Mg4PtBi (space group C2/c) | DFT (r2SCAN) | unscreened plasma energy of free electrons 3.46 eV | least unscreened plasma energy over polarisations 2.96 eV | lowest plasmon 11.46 eV | plasmonic quality −ε1/ε2 at 633 nm 0.15 | sunlight absorbed by an opaque piece 40 % | daylight through a 10 nm film 22 %
CaYPd8B2 (space group P6/mmm) | DFT (r2SCAN) | unscreened plasma energy of free electrons 4.11 eV | least unscreened plasma energy over polarisations 3.30 eV | plasmonic quality −ε1/ε2 at 633 nm 0.36 | sunlight absorbed by an opaque piece 39 % | daylight through a 10 nm film 26 % | width of hyperbolic range 0.00 eV
Y2NiIn2Sn4 (space group Cmmm) | DFT (r2SCAN) | unscreened plasma energy of free electrons 4.52 eV | least unscreened plasma energy over polarisations 2.56 eV | lowest plasmon 13.41 eV | plasmonic quality −ε1/ε2 at 633 nm 0.12 | sunlight absorbed by an opaque piece 39 % | daylight through a 10 nm film 23 %
tetragonal Sr2CuGa7 (space group P-4m2) | DFT (r2SCAN) | unscreened plasma energy of free electrons 4.76 eV | least unscreened plasma energy over polarisations 3.10 eV | lowest plasmon 13.01 eV | sunlight absorbed by an opaque piece 39 % | daylight through a 10 nm film 17 % | width of hyperbolic range 0.00 eV